r²SCAN predicts that a sheet of Cu2MoSe4 in I-42m (3 layers) has a conduction band minimum below the vacuum level of 4.39 eV.
vdW-DF-C09 predicts that Ag3KO6Rb2 in P2/m (remark: doubtful) has a hole effective mass mh* harmonically averaged over directions of 1.617 m_e.